Simulation summary

PBEsol run on hydroxylated α-cristobalite SiO₂(101) (single silanols, 4.9 OH/nm²), band of the C-C stretch of CH2 bonded to C and Si (mixed with the rock of CH3 bonded to C; C-C stretch of CH3 bonded to C; the lower in wavenumber of 2 such; one mode per cell) at the reacting site after the step O-H* + Si(nPr)(OMe)3 → O-Si(nPr)(OMe)2* + MeOH, 1.6 nm² supercell (remark: the product may have lower forms) finished: mean bond length ⟨r⟩ of the stretching bonds = 1.533 Å
rev-vdW-DF2 run on pristine Si(100) in the p(2×2) asymmetric-dimer structure, band of the antisymmetric C-H stretch of CH3 bonded to N (the lower in wavenumber of 2 such; 2 modes per cell) at the reacting site after the step SiMe3(NMe2) → SiMe3* + NMe2*, 1.2 nm² supercell (remark: the product may have lower forms) finished: mean bond length ⟨r⟩ of the stretching bonds = 1.109 Å